Simulation summary

- amorphous SiO2 with 4.1 OH per nm², Ru atom (bonded to 3 O of the surface) of the adsorbed product of the step O-H* + O-Ru(EtCp)* → (O)2Ru* + EtCpH (earlier: Ru(EtCp)(dmpd) binds at O-H and loses dmpd as Hdmpd; dmpd = 2,4-dimethylpentadienyl), coverage 0.69 per nm²: HSE06 ΔSCF on r2SCAN+rVV10 geometries (remark: its lab check passed, but had no case like this; one small patch, and a learned potential made the glass; the surface is metastable, as it has a lower form; its calibration, in a metal, may not carry over; the product may have lower forms; less sure, as electrons probably drifted into a level that the hole pulls down; about the mean of a spin-split line; functionals disagree widely; less sure for a transition metal in a compound) binding energy Eb of the ruthenium 3d5/2 level with respect to the vacuum level of the surface without adsorbates (calibrated to one measured line) 289.21 eV
- Ru(0001), with a quarter layer of O in hcp hollows (2×2), surface Ru atom (bonded to 9 Ru, and to O of the adsorbate; 1.2 Å below the adsorbate-free surface's top heavy atom) beside intact adsorbed Si(nPr)(OMe)3, coverage 0.57 per nm²: PBEsol ΔSCF on r2SCAN+rVV10 geometries (remark: its lab check passed, but had no case like this) Ru 3d5/2 BE (vs. EF, one-point calibration to experiment) 279.68 eV, Ru 3d5/2 relative binding energy (substrate line set to zero) -0.31 eV
- clean amorphous Al2O3 surface, Ru atom (bonded to 10 C, and to Al of the surface) of intact adsorbed RuCp2, surface coverage 0.90 nm⁻²: PBEsol ΔSCF on r2SCAN+rVV10 geometries (remark: its lab check passed, but had no case like this; one small patch, and a learned potential made the glass; its calibration, in a metal, may not carry over; a bond of the surface opens; less sure for a transition metal in a compound) binding energy Eb of the ruthenium 3d5/2 level with respect to the vacuum level of the surface without adsorbates (calibrated to one measured line) 287.81 eV
- bare RuAl(110) surface, surface Ru atom (bonded to 6 Al and 4 Ru, and to 2 C of the adsorbate; 0.2 Å above the adsorbate-free surface's top heavy atom; one of 2 alike) beside intact adsorbed RuCp2, surface coverage 1.00 nm⁻²: RPBE ΔSCF on r2SCAN+rVV10 geometries (remark: its lab check passed, but had no case like this; partly dissociated, with a bond stretched by over 18%; its calibration, in a metal, may not carry over; at best metastable, as a reacted form is lower) Ru 3d5/2 BE (vs. EF, one-point calibration to experiment) 278.98 eV
- clean W(110), Ru atom (bonded to 8 C, and to W of the surface) of intact adsorbed RuCpEt(CO)2, surface coverage 0.88 nm⁻²: RPBE ΔSCF on r2SCAN+rVV10 geometries (remark: its lab check passed, but had no case like this; its calibration, in a metal, may not carry over; less sure for a transition metal in a compound) Ru 3d5/2 BE (vs. EF, one-point calibration to experiment) 280.56 eV
- Si(100)(2×1) with 0.5 ML NH2 and 0.5 ML H paired on each dimer, with NH2 confined to one side of the row, Ru atom (in O2Ru; bonded to 2 O, and to 3 Si of the surface) of reacted RuO4 (split into ORu (on Si) and 3 × O (on Si)), surface coverage 0.85 nm⁻²: HSE06 ΔSCF on r2SCAN+rVV10 geometries (remark: its lab check passed, but had no case like this; its calibration, in a metal, may not carry over; other products may be lower; less sure, as electrons probably drifted into a level that the hole pulls down; less sure for a transition metal in a compound) binding energy Eb of the ruthenium 3d5/2 level with respect to the vacuum level of the surface without adsorbates (calibrated to one measured line) 283.70 eV